Computed values

Crystal & Space group & Case & Method & Remark & Density of states within about 0.4 eV of the Fermi level [states/eV per atom] \\
\hline
CdO & Fm-3m & Te substituting for Cd, 1 in 16 & DFT (PBEsol) & - & 0.071 \\
Mg$_2$PtPd & Cmmm & Au$_\text{Pt}$ defect, 12.5% Au substitution & r2SCAN meta-GGA & - & 0.254 \\
ordered Ta$_{0.2}$Nb$_{1.8}$C & P3m1 & - & r²SCAN+SOC & - & 0.378 \\
Sr$_2$Pd$_6$Ge$_3$ & P31m & K$_\text{Sr}$ defect, 1 of 6 replaced & DFT (PBEsol) & - & 0.483 \\
ZrPd14Bi & P4/mmm & neutral Pd vacancy (site 5 of 5), 32-atom cell & r2SCAN meta-GGA & - & 0.898 \\
Y$_2$Pt$_5$Cu$_5$ & Pmmm & V$_\text{Pt}^{0}$ defect (next to 4 Cu, 5 Pt and 3 Y), supercell of 24 atoms & r2SCAN meta-GGA & - & 0.354 \\
Ti$_3$PdNi$_3$P$_4$ & Pm & - & r2SCAN meta-GGA & - & 0.417 \\
Sc$_3$CoIn$_3$Ge$_2$ & P31m & Pb$_\text{Ge}$ defect, 1 of 6 replaced & SOGGA11 & - & 0.484 \\
W2Ni5Pt & P-4m2 & far pair & DFT (PBEsol) & doubtful: the average over energy may be far from the value at the Fermi level itself, and can even change the other way & 0.382 \\
CaPt$_7$Sb$_2$P$_2$ & I4/mmm & - & DFT (PBEsol) & doubtful: the average over energy may be far from the value at the Fermi level itself, and can even change the other way & 0.353 \\
AgCu$_8$Se$_6$ & R-3 & Te$_\text{Se}$ defect, 1 of 12 replaced & HSE06 hybrid DFT & - & 0.398 \\
C14 ZrV$_2$ & - & Ti$_\text{V}$ defect (site 2 of 2), 1 of 24 replaced & HSE06 hybrid DFT & - & 0.971 \\